With HISS+SOC, we obtain for Ti2GaC (space group R3m, No. 160) a density of states within about 0.2 eV of the Fermi level of 0.213 states/eV per atom and a mean Fermi velocity of 6.257 10⁵ m/s.
With DFT-PBEsol, we obtain for WAs (space group I41md, No. 109) a density of states within about 0.2 eV of the Fermi level of 0.632 states/eV per atom and a mean Fermi velocity of 4.094 10⁵ m/s.
With DFT (LDA), we obtain for PbSnSTe (space group I-4m2, No. 119) (remark: doubtful: it includes the strain energy of another functional's geometry) an energy of formation of -0.36 eV/atom.
With DFT (r2SCAN), we obtain for ordered Sr0.5Ca0.5Te2 (space group P4/nbm, No. 125) (+1.6% uniaxial strain along [110]) a volume of 33.8 Å³/atom.
Calculations on LaYTi2O6 (space group P4/mmm) (on the lattice of LaYSc2O6) with mBEEF yield a density of states within about 0.2 eV of the Fermi level of 0.541 states/eV per atom.
With r2SCANh, we obtain for ordered In0.5Ga0.5BAs2 (space group Cm, No. 8) (at 2.5 GPa) a calculated band gap of 0.96 eV.
Calculations on Gd4BiSbN4 (space group P4/mmm, No. 123) with hybrid DFT (HSE06) yield an energy of formation of -0.72 eV/atom.
With DFT-PBEsol, we obtain for Mg5Ir6Al (space group Immm) a lowest optical phonon at the zone centre (negative if imaginary) of 52.00 cm⁻¹.
With MACE-MPA-0 (machine-learned potential), we obtain for BaPdRuGe2 (space group I-4m2, No. 119) an elastic constant C44 of 38.85 GPa, a Poisson's ratio (Hill average) of 0.299, a longitudinal speed of sound in a polycrystal of 3.800 km/s, a transverse speed of sound in a polycrystal of 2.034 km/s and an elastic Debye temperature of 240.6 K.
With DFT (r2SCAN), we obtain for CeFe3B2 (space group P6/mmm, No. 191) (remark: doubtful: it relaxed to a cell whose proportions differ from the given one's by over 8%) an energy of formation of -0.16 eV/atom.
With DFT (r2SCAN), we obtain for ScTiCoZn (space group P4mm) a density of states within about 0.2 eV of the Fermi level of 0.610 states/eV per atom, a mean Fermi velocity of 2.952 10⁵ m/s, a spin polarisation near the Fermi level of 5.20 % and a largest spin moment on one atom of 1.408 μB.
With DFT (r2SCAN), we obtain for YLuO3 (space group R-3c, No. 167) a hole mass (harmonic mean over directions) of 0.916 m_e.
Calculations on Cr2Ge4SeTe5 (space group C2/m) with DFT-PBEsol yield a volume of 23.5 Å³/atom.
Calculations on Sc3GaO (space group Pmmm) with hybrid DFT (HSE06) yield an energy of formation of -1.50 eV/atom.
With DFT-PBEsol, we obtain for ZrFeRhTl (space group F-43m, No. 216) a lowest optical phonon at the zone centre (negative if imaginary) of 159.1 cm⁻¹.
Calculations on LaPdZn (space group Pnma) (+2% uniaxial strain along [001], other dimensions held) with r2SCAN+SOC yield a calculated band gap of 0.00 eV.